Computed values

Crystal & Case & Functional & Remark & Result \\
\hline
F/Si(100)-(2×1) (two F per dimer, one on each atom) & one impact of a neutral 50 eV Ar atom, incident along the normal, on a line that passes 1.31 Å from Si 2.5 Å below the top and 0.63 Å from Si 3.9 Å below the top, slab at 0 K & RPBE on r²SCAN geometries & not checked against measurements; one trajectory, not a mean & lasting energy change (of the relaxed slab holding the Ar and whatever left it, at rest, over the untouched slab and the free projectile) 5.74 eV \\
fluorinated monoclinic HfO$_{2}$(-111) with 18.3 × 10¹⁴ F atoms/cm² & one impact of a neutral 15 eV Ar atom, incident along the normal, aimed at a point 0.1 Å from the middle of the widest gap between the top atoms, on a line that passes 1.73 Å from F 1.0 Å above the top and 1.85 Å from F 0.3 Å above the top, slab at 0 K & PBEsol on r²SCAN geometries & not checked against measurements; one trajectory, not a mean; too near zero to tell its sign & total-energy difference, final state (relaxed slab, departed species at rest) minus initial state (undisturbed slab, free projectile) 0.01 eV \\